Computed values

We ran r²SCAN on r²SCAN+rVV10 geometries on a freestanding Hf0.5Zr0.5O2 membrane with (001) faces and 8 cation layers, derived from the polar oIII polymorph (Pca2_1) (c is the polar axis, cation planes alternate between Hf and Zr, top and bottom surfaces each gain 2 H2O per cell (26 Å²), face names follow the as-cut polarization) (remark: not checked against measurements; the film left that phase as it relaxed, and what it became depends on the search) and found that its excess energy per surface area (mean of both faces, relative to the crystal and free H2O at 0 K) is -0.207 J/m² and its energy relative to the bulk monoclinic (P21/c) phase and free H2O at 0 K is 12.6 meV per cation.

We ran HSE06 on r²SCAN+rVV10 geometries on a freestanding HfO2 membrane with (011) faces and 8 cation layers, derived from the polar oIII polymorph (Pca2_1) (ε_biaxial = -3%, bare slab, polar axis ∥ [001]) (remark: not checked against measurements; includes the effect of the field from its faces' net charge; it may have no barrier to the lower form; only metastable) and found that its excess energy per surface area (mean of both faces, relative to the equally strained crystal) is 2.042 J/m² and its energy relative to the bulk monoclinic (P21/c) phase without strain is 712.7 meV per cation.

We ran LDA on r²SCAN+rVV10 geometries on a free-standing (111) film of 5 cation layers cut from polar orthorhombic (Pca21) ZrO2 (polar axis c, with 1 H2O taken up on each face per 46 Å² cell) (remark: not checked against measurements; includes the effect of the field from its faces' net charge; it may have no barrier to the lower form; only metastable) and found that its excess energy per surface area (mean of both faces, relative to the crystal and free H2O at 0 K) is 0.848 J/m² and its energy relative to the bulk monoclinic (P21/c) phase and free H2O at 0 K is 282.2 meV per cation.

We ran r²SCAN+rVV10 on the 6-cation-layer free-standing (0001) slab of hexagonal wurtzite AlN (P63mc) (OH⁻/H⁺ adsorbed on the positive/negative polar surface, 2 of each per 2×2 supercell of area 33 Å²) (remark: not checked against measurements; unsure, as the film's gap is nearly or fully closed in r2SCAN+rVV10; includes the effect of the field from its faces' net charge) and found that its excess energy per surface area (mean of both faces, relative to the crystal and free H2O at 0 K) is 1.050 J/m², its energy relative to the bulk wurtzite (P63mc) phase and free H2O at 0 K is 182.0 meV per cation and its energy change from the bare film (per pair of charges put on the faces, taking up H2O, negative if favorable) is -6.142 eV.

When a β-Ga2O3(-201) slab in vacuum (2 cation layers, bulk space group C2/m) (12.2 x 3.0 x 5.8 Å reference cell for hkl, uncovered surfaces) is calculated with one-shot HSE06 on r²SCAN+rVV10 orbitals and geometries (remark: not checked against measurements; the film left that phase as it relaxed, and what it became depends on the search), the excess energy per surface area (mean of both faces, relative to the crystal) is 0.682 J/m² and the energy relative to the bulk β (C2/m) phase is 477.5 meV per cation.